amorphous InGaZnO4, Ga atom (with a share of the trapped electrons; neighbours O at 1.90, 1.91 and 1.95 Å; nearest metal In at 2.95 Å; 1.38 Å from the defect) at an O vacancy (charge 0; the missing O was bonded to 3 In and 1 Ga; nearest metals Ga at 1.4 Å, In at 1.9 Å, In at 2.2 Å, In at 2.6 Å and Ga at 3.4 Å); r2SCAN (remark: not checked against measurements; a learned potential made the glass; with the core hole its sign may differ); initial-state Ga 1s binding-energy shift (relative to its element's mean in the defect-free film) 0.45 eV; initial-state Ga 1s binding-energy shift (relative to the same atom without the defect) 0.13 eV